Simulation summary

PbSnO3 [P4mm] by PBEsol → ΔHf -1.45 eV/atom
Ba3HfTi2O9 [Amm2] by SevenNet-l3i5+D3(BJ) (machine-learned potential) (remark: without LO-TO splitting) → top zone-centre optical mode 694 cm-1
In3P2Sb [P3m1, No. 156] by PET-OMat-S (machine-learned potential) → mean atomic volume 29.6 Å^3/atom
WCu [Pm-3m] by LDA+SOC → DOS near EF (about ±0.2 eV) 1.050 states/eV per atom, average electron speed at the Fermi level 3.858 10⁵ m/s